Calculations on Ba1 Na2 O4 Pt1 [I-4m2] with PBEsol yield a volume of 15 Å³ per atom.
With MS-PBEl, we obtain for Cd1 Hg1 Mg2 Se4 [I-42m] a mean electron mass of 0.14 electron masses.
Calculations on Al1 C1 Ni1 Rh2 [P4/mmm] with SCAN+rVV10 yield a density of states within about 0.2 eV of the Fermi level of 0.583 states/eV per atom.
With SevenNet-l3i5 (machine-learned potential), we obtain for V2Ru [P4/mmm] a shear modulus (Hill average) of 46.56 GPa, a Young's modulus (Hill average) of 131.1 GPa, an elastic constant C11 of 311.0 GPa, an elastic constant C12 of 204.5 GPa, an elastic constant C13 of 197.3 GPa and an elastic constant C33 of 302.3 GPa.
Calculations on Ag1 Cu1 Zr4 [P4/mmm] with optB86b-vdW yield a density of states within about 0.2 eV of the Fermi level of 0.705 states/eV per atom.
With HSE06, we obtain for Fe1 Ni4 [Immm] ((100) in-plane biaxial strain of +1.5%) a net moment of 1.3 μB per atom. In experiments on unstrained Fe1 Ni4 (fcc, Fm-3m), the saturation moment per atom is 1 μB (0 K).
With EAM (force field), we obtain for Ag2 Au3 Cu1 [C2/m] (under uniaxial strain of -1.5% in the [010] direction) a volume of 16 Å³ per atom.
Calculations on Mo1 S2 Se6 Ti2 W1 [Pmm2] with r²SCAN+D3(BJ) yield a lattice constant a of 3.322 Å, a lattice constant b of 12.66 Å, a lattice constant c of 5.854 Å, a density of 6.159 g/cm³, a mean distance to the nearest neighbour of 2.489 Å and a shortest distance from W to its first shell of neighbours of 2.526 Å.
With HSE06, we obtain for Br3 Cs2 Hg1 I1 [Immm] a calculated band gap of 1.4 eV.
Calculations on Mg1 Se3 Sr2 [Immm] with HSE06 yield a density of 4.412 g/cm³, a mean distance to the nearest neighbour of 2.912 Å, a lattice constant a of 4.212 Å, a lattice constant b of 6.134 Å, a lattice constant c of 12.72 Å and a mean distance from the Sr site to its 6 nearest neighbours of 3.078 Å.
With PBEsol, we obtain for Br1 H1 O1 Rb2 [P21/m] (under uniaxial strain of +0.5% in the [001] direction) (remark: without LO-TO splitting) a top optical phonon of 3639 cm⁻¹.
With PET-OMAD-S (machine-learned potential), we obtain for Ge1 Sb1 Si1 [P-3m1] (remark: doubtful: it relaxed to a cell whose proportions differ from the given one's by over 8%) an energy of formation of 0.3 eV per atom.
With HSEsol, we obtain for Sc3In3HfSe8 [R-3m] a calculated smallest direct gap of 0.515 eV.
Calculations on ordered AlTe0.75S0.25 [Cm] with TASK yield a hole mass (harmonic mean over directions) of 0.539 m_e.
Calculations on Al1 As2 Ga3 N1 Sb1 [Pm] with r2SCAN yield a density of 5.273 g/cm³, a mean distance to the nearest neighbour of 2.230 Å, a lattice constant a of 6.377 Å, a lattice constant b of 3.817 Å, a lattice constant c of 6.750 Å and a β of the conventional cell of 90.57 °.
Calculations on ZnPbP2 [I-42d] (+2% biaxial strain in the (001) plane) with HSE06 yield a calculated band gap of 0.4 eV.